Simulation summary

Calculations on an ordered monolayer of the thiol C10H5F17S (R-SH → RS* + ½ H2, R = 1H,1H,2H,2H-perfluorodecyl) on clean Al(111) single-crystal surface (3.63 molecules per nm², 1 per cell) with optB88-vdW on rev-vdW-DF2 geometries (remark: this kind of calculation missed its lab check; such changes were mostly too negative; noisy by about 0.05 eV; a thicker slab binds a little more weakly) yield a work function shift relative to the uncoated surface of 0.54 eV.